According to transition-state theory with Eckart tunneling on PBE0-D3(BJ)//ωB97X-D3(BJ), PtCl2(CO)2 + HI → PtHCl2I(CO)2 (gas phase, oxidative addition) (remark: the same calculation in ωB97M-V missed its lab check on rates; may be far slower at low pressure) has a log₁₀[k<sub>∞</sub>(100 °C)/(cm³ molec⁻¹ s⁻¹)] of -29.3, a log₁₀[k<sub>∞</sub>(200 °C)/(cm³ molec⁻¹ s⁻¹)] of -25.9, a log₁₀[k<sub>∞</sub>(300 °C)/(cm³ molec⁻¹ s⁻¹)] of -23.6 and a log₁₀[k<sub>∞</sub>(400 °C)/(cm³ molec⁻¹ s⁻¹)] of -22.0. At the r²SCAN on r²SCAN+rVV10 geometries level, a surface Ru atom (bonded to 9 Ru, and to O and C of the adsorbate; level with the adsorbate-free surface's top heavy atom; one of 2 alike) beside intact adsorbed RuCpEt(CO)2 on clean Ru(0001) (coverage 0.99 per nm²) (remark: at best metastable, as a reacted form is lower) shows a Bader charge on Ru in the ground state of 0.17 e, a Q<sub>Bader</sub> of Ru (final state, incl. core-hole charge) of -0.13 e and a full span of initial-state Ru 3d5/2 XPS shifts within the set of like atoms (highest − lowest) of 0.05 eV. At the detailed balance with unit sticking on optB88-vdW//rev-vdW-DF2 level, atomic F adsorbed on Si-terminated C54-TiSi2(111) (remark: the same calculation in rev-vdW-DF2 missed its lab check on binding energies) shows a log₁₀ of the desorption rate coefficient in s⁻¹ at 200 °C of -38.5, a log₁₀ of the desorption rate coefficient in s⁻¹ at 300 °C of -29.3 and a log₁₀ of the desorption rate coefficient in s⁻¹ at 400 °C of -22.8. At the transition-state theory with Eckart tunneling on PW6B95-D3(BJ)//ωB97X-D3(BJ) level, the abstraction reaction SiHCl<sub>3</sub> + CH<sub>3</sub> → SiHCl<sub>2</sub> + CH<sub>3</sub>Cl in the gas phase shows a log₁₀[k<sub>∞</sub>(100 °C)/(cm³ molec⁻¹ s⁻¹)] of -29.1, a log₁₀[k<sub>∞</sub>(200 °C)/(cm³ molec⁻¹ s⁻¹)] of -25.6, a log₁₀[k<sub>∞</sub>(300 °C)/(cm³ molec⁻¹ s⁻¹)] of -23.2 and a log₁₀[k<sub>∞</sub>(400 °C)/(cm³ molec⁻¹ s⁻¹)] of -21.6. At the harmonic transition-state theory on RPBE//rev-vdW-DF2 level, O<sub>2</sub>* → 2 O* on the Si-terminated (112) surface of tetragonal MoSi<sub>2</sub> with 12.1 preadsorbed O atoms per nm² (1.24 nm² cell) (remark: the surface itself rearranges; it may split as it lands; the layer has a lower arrangement that the search missed; the layer rearranges into a higher form than its reference, and a lower one may exist; may include a further rebuilding of the surface; the path may rise further; only an estimate, as no saddle converged) shows a log10 of the forward rate constant in s⁻¹ at 200 °C of 5.0, a log10 of the forward rate constant in s⁻¹ at 300 °C of 6.5 and a log10 of the forward rate constant in s⁻¹ at 400 °C of 7.5. At the B2GP-PLYP-D3(BJ)//ωB97X-D3(BJ) level, the gas-phase dissociation NbF4Cl → NbF4 + Cl (remark: not checked against measurements) shows a bond dissociation energy (BDE) at 0 K of 3.64 eV. According to r²SCAN molecular dynamics, the recoil ejection of Si(NH2) from the surface of (10-10) face of β-Si<sub>3</sub>N<sub>4</sub> with 4.5 × 10¹⁴ NH<sub>2</sub>/cm² and 4.5 × 10¹⁴ NH/cm² (kick along the outward normal to the group Si(NH2) as a whole, which has 3 Si-N bonds to the surface and whose Si lies 2.23 Å below the highest atom, 1.32 nm² cell at 0 K, one trajectory after a recoil of 18.95 eV) has a Si(NH<sub>2</sub>) displacement along the outward normal at t = 65.93 fs of 3.54 angstrom, a Si(NH<sub>2</sub>) displacement along the outward normal at t = 79.98 fs of 4.02 angstrom and a Si(NH<sub>2</sub>) displacement along the outward normal at t = 96.18 fs of 4.53 angstrom. According to DFT-r2SCAN, a Zn atom (bonded to 5 O; 3.36 Å from the defect) at an O vacancy holding one H (charge +1; as H on metal; the missing O was bonded to 1 In, 2 Ga and 1 Zn; nearest metals Ga at 1.8 Å, Zn at 1.9 Å, In at 2.6 Å, Ga at 2.9 Å and Ga at 3.3 Å) in amorphous In-Ga-Zn oxide (In:Ga:Zn = 1:3:6) (remark: not checked against measurements; a learned potential made the glass; includes a lasting rearrangement of the glass; without the cell's charged background, about 0.2 eV higher per unit of positive charge; with the core hole its sign may differ) has a Zn 1s BE shift (initial state only) vs. mean Zn BE of the defect-free film of -0.29 eV and a defect-induced initial-state shift in the Zn 1s binding energy of the same atom of 0.13 eV. At the DFT-r2SCAN level, Cl_i in low-density a-InGaZnO<sub>4</sub> (ρ = 4.75 g/cm³) (at a site where it rests at charge -1 as a chloride ion, with Cl bonded to In at 2.56 Å, In at 2.74 Å, Fermi level at the conduction band minimum, against ½Cl2) (remark: a learned potential made the glass; not checked against measurements; one site in one model) shows an E<sub>form</sub>, charge state -1 of -1.89 eV. According to r²SCAN+rVV10, the reaction Hf(MeCp)2Me(OMe) → Hf(MeCp)2(OMe)* + Me* (Hf(MeCp)2Me(OMe) = methoxo(methyl)bis(methylcyclopentadienyl)hafnium) at a full inhibitor layer of bis(dimethylamino)dimethylsilane (bound by SiMe2(NMe2)2 → SiC4H12N* + C2H6N*; 1.3 per nm²) on clean W(110) (1.48 nm² cell) (remark: an unconfirmed saddle; the inhibitors move aside, over an unknown barrier) has a reacting Hf···C separation at the transition state of 2.82 angstrom and a reacting C···W separation at the transition state of 2.57 angstrom. According to r²SCAN+rVV10 with HSE06 band edges, interstitial Ta in In4AsP3 (space group P-43m) (an ordered alloy) (remark: a lower state may be missing; spin-orbit coupling matters here, and is left out; less sure for a partly filled d or f shell; a charge may not be stable; an unsure finite-size correction) has a (4+/5+) defect level above the top of the valence band of 0.22 eV and a (4+/5+) defect level below the bottom of the conduction band of 0.93 eV. At the r²SCAN+rVV10 level, the reaction [C2H5O]* + HfCl4 → Cl* + [C2H5O]HfCl3 at a full inhibitor layer of ethanol (bound by EtOH → C2H5O* + ½ H2; 5.9 per nm²) on bare Mo(110) (1.54 nm² cell) (remark: not checked against measurements; the separated products may be too high) shows a reaction energy from the separated reactants to the separated products of -0.72 eV. At the r²SCAN-D4//ωB97X-D3(BJ) level, the gas-phase ion-pair formation e⁻ + BH2(SMe) → BH2⁺ + SMe⁻ + e⁻ (remark: not checked against measurements) shows a thermochemical threshold at 0 K of 11.47 eV. According to harmonic transition-state theory on r²SCAN+rVV10//rev-vdW-DF2, the dissociation of adsorbed AlH(CH<sub>3</sub>) into adsorbed Al(CH<sub>3</sub>) and H on the Al/Ir-terminated IrAl(110) surface (remark: the same calculation in rev-vdW-DF2 missed its lab check on barriers; a bond is so stretched that an adsorbate may be little more than its pieces) has a log10 of the forward rate constant in s⁻¹ at 200 °C of 11.8, a log10 of the forward rate constant in s⁻¹ at 300 °C of 12.0 and a log10 of the forward rate constant in s⁻¹ at 400 °C of 12.2. According to r²SCAN + Landauer transport, the Σ25 (430)[001] symmetric tilt grain boundary in fcc Al (remark: this method missed its lab check) has a specific resistance of 0.339 fΩ m², an average electron reflection coefficient of 31.8 % and a Landauer conductance divided by cross-sectional area of 0.9402 ×10¹⁵ S/m². At the LAK on r²SCAN geometries level, an O atom (bonded to 1 Ga and 2 Zn at 1.77 to 2.06 Å) in amorphous Ga-Zn oxide (Ga:Zn = 1:1) (defect-free, quenched sample 2) (remark: such values missed their lab check; a learned potential made the glass) shows a ¹⁷O quadrupole coupling constant (C_Q) of -4.19 MHz.